Calculated properties

a 5-layer stack of MoSe2 in AbA BcB CaC AbA BcB stacking, sites lettered from the bottom, anions in capitals
functional: rev-vdW-DF2 with spin-orbit coupling
remark: not checked against measurements
E_VBM(Γ) − E_vac (top side): -5.288 eV
projected weight of the highest-energy valence band state on layer 1 from the bottom: 0.00 %
projected weight of the highest-energy valence band state on layer 2 from the bottom: 5 %
projected weight of the highest-energy valence band state on layer 3 from the bottom: 25 %
projected weight of the highest-energy valence band state on layer 4 from the bottom: 50 %
projected weight of the highest-energy valence band state on layer 5 from the bottom: 20 %

diamond cubic Si in Fd-3m, interstitial Mg, net spin 1 μB at charge +1 and 0 μB at charge 0
functional: HISS
remark: depends on the cell's size; such values missed their lab check
classical (Franck-Condon) emission energy for radiative hole capture at charge 0: 1.38 eV
vertical hole photoionization energy of the defect in charge state +1: 1.39 eV